Calculated properties

LaY2GaO6 (P21); HSE06 hybrid DFT; calculated minimum direct band gap: 5.29 eV
Cs6Tl2Pb3Sn4 (P1), no spin; r2SCAN meta-GGA; calculated minimum direct band gap: 1.14 eV
RbTlO$_2$ (R-3m); HSE06 hybrid DFT; calculated minimum direct band gap: 2.17 eV
AgIn2PSe2 (I-4m2); HSE06 hybrid DFT; calculated minimum direct band gap: 0.83 eV
KTl$_3$F$_6$ (Fm-3m); HSE06 hybrid DFT; calculated minimum direct band gap: 5.61 eV; crystal density: 6.24 g/cc; formation energy ΔE$_{cp}$ relative to the most competing phases: 38 meV/atom
Tl2AgBSe4 (P-1); r²SCAN+rVV10; calculated minimum direct band gap: 0.94 eV
K$_2$AuH$_5$ (P4/mmm); DFT (PBE); calculated minimum direct band gap: 1.06 eV
Bi2GeO5 (Cmc21); HSE06 hybrid DFT; calculated minimum direct band gap: 3.86 eV; vs lab value: Bi2GeO5 (orthorhombic, Cmc21): optical gap = 3.35 eV (powder, nanostructure, from absorption edge near 370 nm, nanosheet microflowers, UV-vis diffuse reflectance)
Pd2OCl2 (I41/amd); HSE06 hybrid DFT; calculated minimum direct band gap: 2.75 eV; crystal density: 4.93 g/cc; formation energy ΔE$_{cp}$ relative to the most competing phases: 4 meV/atom
Rb$_3$NbTe$_4$ (I-43m); HSE06 hybrid DFT; calculated minimum direct band gap: 1.74 eV
NaAg$_2$SbS$_4$ (I222); HSE06 hybrid DFT; calculated minimum direct band gap: 1.38 eV
KZn₄SbAs₂ (#123); r2SCAN meta-GGA; calculated minimum direct band gap: 0.08 eV
AgSbKr2Cl6 (Fm-3m); HSE06 hybrid DFT; calculated minimum direct band gap: 1.17 eV
K$_2$BaI$_4$ (Pbam); HSE06 hybrid DFT; calculated minimum direct band gap: 4.92 eV
PbLu2TiO6 (P21/m); HSE06 hybrid DFT; calculated minimum direct band gap: 2.82 eV
GdCu2I4Br (I4/m); r2SCAN meta-GGA; calculated minimum direct band gap: 1.27 eV